Computed values

cotunnite-type PbBr2 [Pnma] (at 2 GPa) was studied in DFT (r2SCAN), where its shear modulus (Hill average) equals 11.44 GPa, its Young's modulus (Hill average) equals 30.98 GPa, its Poisson's ratio (Hill average) equals 0.353, its longitudinal speed of sound in a polycrystal equals 2.695 km/s and its transverse speed of sound in a polycrystal equals 1.283 km/s.